Computed values

Task: estimate the PBE+D3(BJ) result for SnPtS2Se2 (space group P2/m).
Answer: average distance from the Sn site to its 6 nearest neighbors 2.626 Å

Task: estimate the PBE+D3(BJ) result for HfSnSe4 (space group P2/m).
Answer: average distance from the Sn site to its 6 nearest neighbors 2.736 Å

Q: What does r2SCAN give for HfSn2SiO8 (space group C2/m)?
A: The average distance from the Sn site to its 6 nearest neighbors is 2.058 Å.

Q: What does PBE give for Sn6SSe5 (space group C2/m)?
A: The average distance from the Sn site to its 6 nearest neighbors is 3.012 Å.

Q: What does PBEsol give for Sn2STe (space group C2/m)?
A: The average distance from the Sn site to its 6 nearest neighbors is 3.024 Å.

Q: What does r2SCAN give for Sn7SSe3Te3 (space group Cm)?
A: The average distance from the Sn site to its 6 nearest neighbors is 3.111 Å.

Q: What does PBEsol give for Ag2PbSnS4 (space group C2/m)?
A: The average distance from the Sn site to its 6 nearest neighbors is 2.707 Å.

Q: What does PBEsol give for BaCaSn2O6 (space group Pm)?
A: The average distance from the Sn site to its 6 nearest neighbors is 2.051 Å.

Q: What does rev-vdW-DF2 give for TiSnTe4 (space group P2/m)?
A: The average distance from the Sn site to its 6 nearest neighbors is 3.007 Å.

Task: estimate the rev-vdW-DF2 result for ordered SnS0.25Se0.25Te1.5 (space group Pm).
Answer: average distance from the Sn site to its 6 nearest neighbors 3.095 Å

Q: What does PBEsol give for HfSnTi2O8 (space group P2)?
A: The average distance from the Sn site to its 6 nearest neighbors is 2.057 Å.

Q: What does rev-vdW-DF2 give for Sn3MoSe6Te2 (space group Pm)?
A: The average distance from the Sn site to its 6 nearest neighbors is 2.851 Å.

Q: What does rVV10 give for ordered SnS0.5Se0.5Te (space group Cm)?
A: The average distance from the Sn site to its 6 nearest neighbors is 3.098 Å.

Task: estimate the PBEsol result for Sn5S2Se3 (space group C2/m).
Answer: average distance from the Sn site to its 6 nearest neighbors 2.935 Å

Task: estimate the r2SCAN+rVV10 result for SnReSe2Te2 (space group Pm).
Answer: average distance from the Sn site to its 6 nearest neighbors 2.890 Å

Task: estimate the r2SCAN result for ordered SnSe0.5Te0.5 (space group Cm).
Answer: average distance from the Sn site to its 6 nearest neighbors 3.141 Å